First-principles data

Within r2SCAN meta-GGA, an N vacancy near the Si3N4/polar-GaN interfaces (1.2 Å deep in a-Si3N4 on Ga-face GaN (0001), interface 1) (remark: one site in one model; shallow levels aren't counted) is found to have a stable charge with the Fermi level at the VBM of GaN of 3 e and a stable charge with the Fermi level at the CBM of GaN of -1 e.
The Y_Al–Y_Al center in α-Al2O3 [No. 167] (charge +1, spin 1/2, about C1 symmetry, nucleus: O with 2 Al at 1.87 to 1.95 Å and 2 Y at 2.13 to 2.24 Å, 2.23 Å from the atom with the most spin) was studied in PBEsol on HSE06 geometries, where its isotropic ¹⁷O hyperfine coupling a equals -39.0 MHz, its axial ¹⁷O hyperfine coupling b (A∥ = a + 2b) equals -42.0 MHz, its quadrupole coupling eQVzz/h of ¹⁷O equals -3.62 MHz and its net spin on the atom (in its Voronoi cell) equals 0.262 electrons.
Within HSE06 (partly with r2SCAN force constants) + T-matrix and Boltzmann transport, Al_C in 4H-SiC [No. 186] (4H, hexagonal C site, q=+4, 1 unpaired e⁻, Al in a vacancy–interstitial-like position, 1·10²⁰ defects per cm³, free-carrier scattering neglected) (remark: the same calculation in r2SCAN missed its lab check on dopants that give free carriers; the defect's scattering is probably a little low; leaves out scattering by the defect's spin or reorientation; rough, as its electronic state depends on the k-points) is found to have a mean phonon-defect scattering rate from the force-constant change alone (2 THz) of 2.6 ns⁻¹, a mean phonon-defect scattering rate from the force-constant change alone (3 THz) of 22 ns⁻¹, a mean phonon-defect scattering rate from the force-constant change alone (4 THz) of 140 ns⁻¹, a mean phonon-defect scattering rate from the force-constant change alone (6 THz) of 310 ns⁻¹, a mean phonon-defect scattering rate from the force-constant change alone (8 THz) of 200 ns⁻¹ and a mean phonon-defect scattering rate from the force-constant change alone (12 THz) of 200 ns⁻¹.
The Si_Hf–V_O center in zircon-type HfSiO4 (charge +1, spin 1/2, about Cs symmetry, nucleus: Si with 3 O at 1.62 to 1.63 Å, with the most spin) was studied in PBEsol on HSE06 geometries (remark: this charge is never the stable one; the isotropic part lacks core polarization), where its isotropic ²⁹Si hyperfine coupling a equals -670 MHz and its axial ²⁹Si hyperfine coupling b (A∥ = a + 2b) equals -44.8 MHz.